Simulation summary

formula & system & functional & remark & P 2p3/2 BE (vs. E$_{vac}$ of the adsorbate-free surface, one-point calibration to experiment) [eV] & ΔE$_B$(P 2p3/2) relative to the substrate line [eV] \\
\hline
pristine InP (110) facet & surface P atom (bonded to 3 In, and to Si of the adsorbate; 0.4 Å below the adsorbate-free surface's top heavy atom) beside reacted SiCl4 (split into Cl3Si (on P) and Cl (on In)), surface coverage 0.68 nm⁻² & HSE06 ΔSCF on r2SCAN+rVV10 geometries & its lab check passed, but had no case like this; other products may be lower & 134.11 & 0.77 \\